Simulation summary

As8 Pb3 Si1 Zn4 (C2, monoclinic) by PET-OMAD-S (machine-learned potential) (remark: without LO-TO splitting) → ω_max(Γ) 365 cm-1
Cr5 V3 (Im3̄m, cubic) by PET-OMat-S (machine-learned potential) (remark: without LO-TO splitting) → ω_max(Γ) 325 cm-1
S1 Ta1 Te3 Zr1 (P3m1, trigonal) by rVV10 (remark: without LO-TO splitting) → ω_max(Γ) 276 cm-1
Mo1 Ta6 W5 (Immm, orthorhombic) by PBEsol (remark: without LO-TO splitting) → ω_max(Γ) 223 cm-1